{"compound": "hexagonal Ti₂AlC", "space_group": "P6₃/mmc, #194", "system": "bound Ar–vacancy pair, with the vacancy on the Ti site,, 5 Ti and 7 Al neighbouring Ar, after migration of one Al from its own sublattice to that of Ti", "method": "r2SCAN meta-GGA", "shortest argon-titanium distance [angstrom]": 2.59, "shortest argon-aluminum distance [angstrom]": 3.30, "Ar–vacancy distance (vacancy on the nearest ideal Al site) [angstrom]": 0.43}